{"compound": "HNiOCl", "space_group": "Cm", "system": "spins up-up-down", "method": "G0W0+BSE", "Eb^exc of the direct-exciton ground state [eV]": 4.597, "lowest dipole-allowed exciton energy [eV]": 5.320}